## C10H16N4O4 (space group P2_1/c, No. 14)
r2SCAN+D3(BJ) results
remark: without LO-TO splitting
highest optical phonon frequency at Γ: 3232 cm⁻¹

## AlHf3 (space group Pm-3n, No. 223)
PET-MAD-S 1.6 (machine-learned potential) results
remark: without LO-TO splitting
highest optical phonon frequency at Γ: 232 cm⁻¹

## CIn2O (space group R-3m, No. 166)
MACE-MPA-0 (machine-learned potential) results
remark: without LO-TO splitting
highest optical phonon frequency at Γ: 499 cm⁻¹

## BaFeSb2O6 (space group R3)
PBEsol results
remark: without LO-TO splitting
highest optical phonon frequency at Γ: 598 cm⁻¹

## cubic Al3Ti, uniaxially strained by -3% along [110], zero transverse strain
r2SCAN results
remark: without LO-TO splitting
highest optical phonon frequency at Γ: 392 cm⁻¹

## Cd5MgS3Se3 (space group P3m1, No. 156)
SevenNet-l3i5 (machine-learned potential) results
remark: without LO-TO splitting
highest optical phonon frequency at Γ: 285 cm⁻¹

## Au3Ti (space group Pm-3m, No. 221)
HISS results
remark: without LO-TO splitting
highest optical phonon frequency at Γ: 187 cm⁻¹

## AuCs4O2RbS (space group P4/mmm, No. 123)
SevenNet-0 (machine-learned potential) results
remark: without LO-TO splitting
highest optical phonon frequency at Γ: 553 cm⁻¹

## HfIr3Ta2Zn6 (space group Cmm2, No. 35)
PET-OMat-S (machine-learned potential) results
remark: without LO-TO splitting
highest optical phonon frequency at Γ: 183 cm⁻¹

## Hg2Pb2SSe3 (space group P3m1, No. 156)
MACE-MPA-0 (machine-learned potential) results
remark: without LO-TO splitting
highest optical phonon frequency at Γ: 226 cm⁻¹

## Cr2GaN (space group R3m, No. 160)
MACE-MPA-0 (machine-learned potential) results
remark: without LO-TO splitting
highest optical phonon frequency at Γ: 453 cm⁻¹

## USn (space group R-3m), +1.6% uniaxial strain along [0001]
PBEsol results
remark: without LO-TO splitting
highest optical phonon frequency at Γ: 142 cm⁻¹

## tetragonal CHN, pressure: 1 GPa
rVV10 results
remark: without LO-TO splitting
highest optical phonon frequency at Γ: 3133 cm⁻¹

## ScZr8 (space group P6/mmm)
MACE-MPA-0 (machine-learned potential) results
remark: without LO-TO splitting
highest optical phonon frequency at Γ: 156 cm⁻¹

## Li2HgSiSe3Te (space group Cm)
PET-MAD-S 1.6 (machine-learned potential) results
remark: without LO-TO splitting
highest optical phonon frequency at Γ: 421 cm⁻¹

## Li3BrI2 (space group Imm2)
LDA results
remark: without LO-TO splitting
highest optical phonon frequency at Γ: 366 cm⁻¹

## BaGa2HfO6 (space group R-3)
PBEsol results
remark: without LO-TO splitting
highest optical phonon frequency at Γ: 631 cm⁻¹

## Ca3Cu4Sr (space group P3m1, No. 156)
PET-OMAD-S (machine-learned potential) results
remark: without LO-TO splitting
highest optical phonon frequency at Γ: 219 cm⁻¹

## BaCa2Sn4 (space group Immm)
r2SCAN results
remark: without LO-TO splitting
highest optical phonon frequency at Γ: 177 cm⁻¹

## Co2GeRu2Si (space group P4mm, No. 99)
r2SCAN results
remark: doubtful; without LO-TO splitting
highest optical phonon frequency at Γ: 383 cm⁻¹

## Ag2CoW (space group Cmcm, No. 63)
MACE-MPA-0 (machine-learned potential) results
remark: without LO-TO splitting
highest optical phonon frequency at Γ: 229 cm⁻¹

## Cu3VS4 (space group I-42m)
PET-OMAD-S (machine-learned potential) results
remark: without LO-TO splitting
highest optical phonon frequency at Γ: 432 cm⁻¹

## Bi2NaO6Sc (space group R3, No. 146)
PBEsol results
remark: without LO-TO splitting
highest optical phonon frequency at Γ: 543 cm⁻¹

## MgSe4Zn3 (space group P-43m, No. 215)
PBEsol results
remark: without LO-TO splitting
highest optical phonon frequency at Γ: 298 cm⁻¹